Simulation summary

r2SCAN+rVV10 run on a shorted capacitor of tetragonal (P4mm) PbTiO3 (001) between Pt(001) electrodes, 17 cation planes thick, ending in PbO, fcc Pt strained to fit the film, abrupt single-domain model, with Ca in place of all the outermost cations at its top interface, polarized away from the top interface, planes counted from the interface that the polarization points away from (remark: not checked against measurements) finished: out-of-plane polar cation–anion displacement in cation layer 13 = 0.42 Å, out-of-plane polar cation–anion displacement in cation layer 14 = 0.31 Å, out-of-plane polar cation–anion displacement in cation layer 15 = 0.42 Å, out-of-plane polar cation–anion displacement in cation layer 16 = 0.31 Å, out-of-plane polar cation–anion displacement in cation layer 17 = 0.43 Å
r2SCAN+rVV10 run on shorted PbZr₀.₅Ti₀.₅O₃-based FeCAP (P4mm phase, (001) orientation) with Al(001) electrodes, 17 cation planes thick, ending in PbO, ordered alloy, fcc Al strained to fit the film, abrupt single-domain model, planes counted from the interface that the polarization points away from (remark: not checked against measurements; an electrode reconstructed) finished: out-of-plane polar cation–anion displacement in cation layer 13 = 0.45 Å, out-of-plane polar cation–anion displacement in cation layer 14 = 0.34 Å, out-of-plane polar cation–anion displacement in cation layer 15 = 0.43 Å, out-of-plane polar cation–anion displacement in cation layer 16 = 0.35 Å, out-of-plane polar cation–anion displacement in cation layer 17 = 0.33 Å
r2SCAN+rVV10 run on a shorted capacitor of tetragonal (P4mm) BaTiO3 (001) between Ir(001) electrodes, 17 cation planes thick, ending in TiO2, fcc Ir strained to fit the film, abrupt single-domain model, planes counted from the interface that the polarization points away from (remark: not checked against measurements) finished: out-of-plane polar cation–anion displacement in cation layer 13 = 0.09 Å, out-of-plane polar cation–anion displacement in cation layer 14 = 0.06 Å, out-of-plane polar cation–anion displacement in cation layer 15 = 0.07 Å, out-of-plane polar cation–anion displacement in cation layer 16 = 0.03 Å, out-of-plane polar cation–anion displacement in cation layer 17 = 0.10 Å